At the PBEsol on HSE06 geometries level, a silicon self-interstitial adjacent to substitutional germanium (Si_i–Ge_Si) in elemental silicon-I (charge -1, spin 1/2, about Cs symmetry, nucleus: Si with 4 Si at 2.34 to 2.36 Å, 5.05 Å from the atom with the most spin, mean of 2 alike) (remark: probably depends on the cell's size; sensitive to the k-mesh) shows a local spin population from Voronoi analysis of 0.009 electrons.